Computed values

NiSi<sub>2</sub> (nickel disilicide) (Fm-3m), randomly distributed C interstitials, defect-to-lattice-site ratio 2.9:100, frozen ions, orientationally averaged
functional: r2SCAN + Kubo-Greenwood on PBEsol geometries
remark: not checked against measurements; over 15% unsure, as the sampled cells differ; many defects may have changed form on relaxing
ρ<sub>0</sub>: 71.6 uOhm cm
concentration-normalised residual resistivity of the defects: 25 μΩ cm per % of sites

D0a Cu<sub>3</sub>Al, DFT-r2SCAN optimised structure, a<sub>0</sub> < c<sub>0</sub> < b<sub>0</sub>
functional: HSE06 + Boltzmann transport with a constant mean free path
remark: the same calculation in r2SCAN missed its lab check
ordinary R<sub>H</sub> at 295 K (H ∥ a, low-field limit, negative if electron-like): 0.496 ×10⁻¹⁰ m³/C
ordinary Hall coefficient R<sub>0</sub> at 295 K in a weak field parallel to b (negative for electron-like carriers): 0.443 ×10⁻¹⁰ m³/C
ordinary Hall resistivity per unit field ρ<sub>H</sub>/B at 295 K for weak B along c (negative for electron-like conduction): 0.400 ×10⁻¹⁰ m³/C
low-field ordinary Hall constant at 295 K, averaged over field directions (positive if hole-like): 0.446 ×10⁻¹⁰ m³/C

amorphous InGaZnO_x (In/Ga/Zn molar ratio 1/1/4), Zn atom (bonded to 5 O; 3.96 Å from the defect) at interstitial H (charge +1; as a hydroxyl; nearest metals In at 2.5 Å, Zn at 2.5 Å, Zn at 2.5 Å, Zn at 2.7 Å and In at 2.8 Å)
functional: LAK on r2SCAN geometries
remark: such values missed their lab check; a learned potential made the glass; includes a lasting rearrangement of the glass
QCC C_Q for Zn-67: 16.0 MHz

trisilylamine adsorbed on bare monoclinic HfO2(-111), molecular adsorbate, areal density 0.76 nm⁻²
functional: r2SCAN+rVV10
remark: at best metastable, as a reacted form is lower in r2SCAN+rVV10
substrate deformation energy E<sub>def</sub>,sub: 1.21 eV
adsorbate preparation energy: 2.75 eV
interaction energy of the deformed adsorbate and surface: -5.82 eV
nonlocal dispersion contribution to the adsorption energy: -0.65 eV

B20 cobalt monosilicide (P2<sub>1</sub>3), Sn dopant on a Co site
functional: DFT-r2SCAN
remark: not checked against measurements
lowest eigenvalue of the elastic dipole tensor (positive for lattice expansion): 21.8 eV
median of the three elastic dipole tensor eigenvalues (positive when the crystal tends to expand): 21.8 eV
maximum eigenvalue of the elastic dipole tensor P<sub>ij</sub> (positive = expansive): 27.2 eV

titanium aluminum nitride (Ti<sub>2</sub>AlN) (P6<sub>3</sub>/mmc), Co interstitial
functional: DFT-r2SCAN
partial charge on cobalt from Bader analysis: -3.06 e
μ(Co): 0.69 μ_B
relaxation volume ΔV<sub>rel</sub>: 8.2 Å^3
minimum Co-Al distance: 2.18 Å
minimum Co-Ti distance: 2.58 Å

Mo5 cluster on defective freestanding 1L-MoS<sub>2</sub>, with 1 of every 16 top-face S atoms missing, lowest total energy among the structures sampled, no cluster-surface reaction
functional: r2SCAN+rVV10
remark: this method missed its lab check
per-atom energy with the bulk metal as zero: 2.22 eV
binding energy per atom relative to free atoms (positive = bound): 3.77 eV

anatase TiO<sub>2</sub>:Dy (2 Dy replacing Ti, 1 O vacancy, 16-formula-unit cell), lowest-energy config. found, stress σ = 0, s.g. P1, ideal anatase axes a ≤ b
functional: PBEsol on r2SCAN+rVV10 geometries
remark: not checked against measurements; the anatase cell is probably only metastable
avg. O Born effective charge (BEC, aa component): -3.09 e
average O Born charge Z* parallel to b: -2.89 e
average Born effective charge of O along the c axis: -2.70 e

Si<sub>0.5</sub>Ge<sub>0.5</sub>(100)-2×1 capped with one F per dimer atom, etch step (*Ge)SiF3 + HF(g) → *GeH + SiF4(g) (HF breaking the last Si-Ge back bond; once the site has reacted with 2 F2), 1.22 nm² cell, Si site starting with 1.56, 1.59 and 1.59 Å bonds to F and one 2.36 Å bond to Ge
functional: r2SCAN+rVV10
remark: this method missed its lab check on barriers; a higher saddle may lie on the way; one random arrangement of the alloy; other bonds change too; the saddle covers only a later part of the step
reaction barrier with respect to the path's starting point: 1.34 eV
transition-state energy relative to the separated reactants: 0.21 eV

dehydrated amorphous SiO<sub>2</sub> surface exposing strained silicon atoms and bearing 1.4 free OH groups per square nanometer, C atom (bonded to H, O and C) of intact adsorbed butanal, adsorbate coverage of 0.69 per nm²
functional: r2SCAN on r2SCAN+rVV10 geometries
remark: one small patch, and a learned potential made the glass; the surface is metastable, as it has a lower form; at best metastable, as a reacted form is lower; less sure, as electrons probably drifted into a level that the hole pulls down
Bader charge on core-ionised C, counting the hole's positive charge: -0.14 e
number of electrons gained by the adsorbate on core-hole formation from Bader analysis, which overestimates the charge transfer: 0.58

reaction 3/2 Rh(s) + O3(g) → 3/2 RhO2(s)
functional: rev-vdW-DF2
remark: not checked against measurements
ΔE<sub>rxn</sub> (electronic): -5.55 eV
free energy of reaction, ΔG<sub>r</sub>, at 200 °C and a partial pressure of 1 bar for each gas: -4.43 eV
free energy of reaction, ΔG<sub>r</sub>, at 300 °C and a partial pressure of 1 bar for each gas: -4.21 eV
free energy of reaction, ΔG<sub>r</sub>, at 400 °C and a partial pressure of 1 bar for each gas: -3.99 eV

gaseous Sc(SH)3⁺, doublet, cation of: tris(sulfanyl)scandium
functional: ωB97X-D3(BJ)
vibrational zero-point energy: 0.744 eV
lowest vibrational frequency in the harmonic approximation: 81 cm⁻¹
highest vibrational frequency in the harmonic approximation: 2722 cm⁻¹

gas-phase reaction As(OH)2 → As(OH) + OH
functional: a collision-limit estimate on r2SCAN-D4//PBE0-D3(BJ)
remark: not checked against measurements
log10 of the upper limit to the high-pressure-limit rate constant (s⁻¹) at 200 °C: -20.9
log10 of the upper limit to the high-pressure-limit rate constant (s⁻¹) at 300 °C: -14.4
log10 of the upper limit to the high-pressure-limit rate constant (s⁻¹) at 400 °C: -9.8

elementary step cyclo[C(CHCH)CHCHCHCHCH]* → cyclo[C(CHC)CHCHCHCHCH]* + H* on the Ru(0001) surface
functional: optB88-vdW//rev-vdW-DF2
remark: the same calculation in rev-vdW-DF2 missed its lab check
transition-state energy relative to the adsorbed reactant: 0.39 eV

surface reaction CH<sub>3</sub>C(CH)O(ads) + O(ads) → CH<sub>3</sub>C(C)O(ads) + OH(ads) on Cu(111)
functional: r2SCAN+rVV10//rev-vdW-DF2
remark: the same calculation in rev-vdW-DF2 missed its lab check
activation energy relative to the separately adsorbed reactants: 1.34 eV

the reaction SiH4* → SiH3* + H* on Mo(110) precovered with 1.7 (CH3)3CN per nm², 1.75 nm² cell
functional: RPBE//rev-vdW-DF2
remark: an adsorbed state may be short-lived; no saddle was found on the path; the top lies below the separated reactants or products
maximum of the proposed path's energy profile (separately adsorbed products set to zero): 0.36 eV

F-doped silicon oxide (SiOF) with 7 at.% F (amorphous Si<sub>36</sub>F<sub>8</sub>O<sub>68</sub> model), one HCl molecule, static structure, most stable location in one simulation box, center-to-nearest-atom distance in undisturbed glass: 3.23 Å, shortest contact: H···F 2.10 Å
functional: r2SCAN+rVV10
remark: the glass is a bond-switching model
highest harmonic frequency of the guest (host atoms fixed): 2880 cm⁻¹
2nd highest harmonic vibrational wavenumber of the guest in the rigid glass: 290 cm⁻¹
rigid-host harmonic frequency ω of guest mode 3 (in descending order of frequency): 240 cm⁻¹
4th highest harmonic normal-mode frequency of the gas species with the glass network fixed: 70 cm⁻¹
5th highest harmonic normal-mode frequency of the gas species with the glass network fixed: 60 cm⁻¹
6th highest harmonic normal-mode frequency of the gas species with the glass network fixed: 40 cm⁻¹

wurtzite CoO(0001) with 5.7 bridging OH per nm² (a model of cobalt's native oxide) versus amorphous SiO2 with 4.1 OH per nm², initial uptake of HfCl4 after the inhibitor butanethiol (100 Pa; a full layer wherever it stays), p<sub>precursor</sub> = 10 Pa
functional: transition-state theory on r2SCAN+rVV10 (no better than guessing on published processes)
remark: this method missed its lab check on sticking probabilities; first steps on ideal surfaces, not a film's selectivity; one patch of a glass that a learned potential made; the limits are for a further step that takes 1 s or no time; the slab has a lower form; this approach missed its lab check on selectivity; uptake on oxidised Co may be too low
lower limit of the base-10 logarithm of the rate of uptake on oxidised Co relative to that on SiO<sub>2</sub> at 150 °C: -39.0
lower limit of the base-10 logarithm of the rate of uptake on oxidised Co relative to that on SiO<sub>2</sub> at 250 °C: -32.5
lower limit of the base-10 logarithm of the rate of uptake on oxidised Co relative to that on SiO<sub>2</sub> at 350 °C: -28.0
upper estimate of the log10 relative uptake rate, surface-oxidized Co versus SiO<sub>2</sub>, at 150 °C: -36.1
upper estimate of the log10 relative uptake rate, surface-oxidized Co versus SiO<sub>2</sub>, at 250 °C: -30.1
upper estimate of the log10 relative uptake rate, surface-oxidized Co versus SiO<sub>2</sub>, at 350 °C: -26.0

amorphous In-Ga mixed oxide with a molar In-to-Ga ratio of 1:1, Ga atom (bonded to 4 O; 2.89 Å from the defect) at an O vacancy (charge +2; the missing O was bonded to 1 In and 3 Ga; nearest metals In at 2.0 Å, Ga at 2.3 Å, Ga at 2.5 Å, Ga at 2.6 Å and Ga at 2.9 Å)
functional: LAK on r2SCAN geometries
remark: such values missed their lab check; a learned potential made the glass
nuclear quadrupole coupling constant C_Q of ⁷¹Ga: 32.9 MHz

amorphous Ga2O3, O atom (bonded to 3 Ga; 3.92 Å from the defect) at an O vacancy holding one H (charge +1; as H on metal; the missing O was bonded to 3 Ga; nearest metals Ga at 1.7 Å, Ga at 2.0 Å, Ga at 2.0 Å, Ga at 2.9 Å and Ga at 3.1 Å)
functional: DFT-r2SCAN
remark: not checked against measurements; a learned potential made the glass; without the cell's charged background, about 0.2 eV higher per unit of positive charge; with the core hole its sign may differ
initial-state ΔBE(O 1s) vs. the O mean in the defect-free film: -0.02 eV
initial-state contribution to the O 1s binding energy shift, referenced to the same atom with no defect present: 0.16 eV

β-Ga2O3 (C2/m) with F on 2.78% of the O sites (1.6×10²¹ cm⁻³), periodic array of neutral dopants, site beside 3 Ga (1 of them tetrahedral), at the undoped r2SCAN lattice, site symmetry m, no spin-orbit coupling
functional: TASK on r2SCAN geometries
remark: the same calculation in HSE06 missed its lab check; another form is close in energy, and other methods may prefer it
increase in the optical gap ΔE<sub>g</sub>,opt (undoped host, rigid bands, equal electron density): 1.293 eV
optical effective mass for the same electron doping modeled by a rigid Fermi-level shift in the undoped host: 0.492 m_e
unscreened Drude plasma frequency of the pure host with equivalent rigid-band electron doping: 2.11 eV

dissociative (e,2e) ionization of gas-phase SiOF(OH) to OH⁺ and neutral SiOF
functional: CCSD(T)//ωB97X-D3(BJ)
remark: not checked against measurements
0 K thermochemical threshold energy: 18.29 eV

amorphous In-Ga-Zn oxide (In:Ga:Zn = 2:2:1), O atom (bonded to 2 In and 1 Zn; 3.69 Å from the defect) at interstitial H (charge +1; as a hydroxyl; nearest metals Zn at 2.4 Å, Zn at 2.4 Å, In at 2.7 Å, In at 3.4 Å and Ga at 3.5 Å)
functional: DFT-r2SCAN
remark: such values missed their lab check; a learned potential made the glass
¹⁷O quadrupole coupling C_Q (eQV_zz/h): 6.24 MHz
EFG asymmetry parameter η: 0.30

ZnInGaO<sub>4</sub> (IGZO) (R3m), Fe dopant on a Zn site, ordered configuration, +1 charge state, 5 unpaired spins, carrier scattering excluded, defect density 1e20 cm⁻³
functional: r2SCAN + T-matrix and Boltzmann transport
remark: this method missed its lab check on dopants that give free carriers; the defect's scattering is probably a little low; leaves out scattering by the defect's spin or reorientation; the real, disordered material conducts heat much less well
mean phonon-defect scattering rate at 0.5 THz (force-constant perturbation only): 0.0027 ns⁻¹
mean phonon-defect scattering rate at 1 THz (force-constant perturbation only): 0.040 ns⁻¹
mean phonon-defect scattering rate at 1.5 THz (force-constant perturbation only): 0.25 ns⁻¹
mean phonon-defect scattering rate at 2 THz (force-constant perturbation only): 1.1 ns⁻¹
mean phonon-defect scattering rate at 3 THz (force-constant perturbation only): 14 ns⁻¹
mean phonon-defect scattering rate at 4 THz (force-constant perturbation only): 13 ns⁻¹